Simulation summary

revPBE run on hexagonal MoWSe₂Te₂ (P-6m2, No. 187) finished: directional harmonic mean hole mass ⟨1/m_h*⟩⁻¹ = 0.620 m_0
PET-MAD-S 1.6 (machine-learned potential) run on hcp La (P63/mmc), -1.2% uniaxial strain along [11-20] (remark: doubtful: it relaxed to a cell whose proportions differ from the given one's by over 8%) finished: strain energy per atom = 0.566 meV/atom, σ (uniaxial, tension positive) = -0.435 GPa
DFT-PBEsol run on rhombohedral LuYSe₂F₂ (R-3m, No. 166), -1.6% biaxial strain in the (0001) plane finished: calculated lowest direct bandgap = 2.501 eV
SevenNet-0 (machine-learned potential) run on cubic TiCu₂Ag (F-43m, No. 216) finished: heat of formation = 0.05 eV per atom